Simulation summary

Within PBEsol ΔSCF on r²SCAN+rVV10 geometries, a surface Ru atom (bonded to 6 Al and 4 Ru, and to N and Si of the adsorbate; 0.2 Å above the adsorbate-free surface's top heavy atom; one of 2 alike) beside intact adsorbed SiH2(NMe2)2 on pristine RuAl (110) facet (1.00 nm⁻² coverage) (remark: its lab check passed, but had no case like this; at best metastable, as a reacted form is lower) is found to have a ΔEB(Ru 3d5/2) relative to the substrate line of 0.32 eV.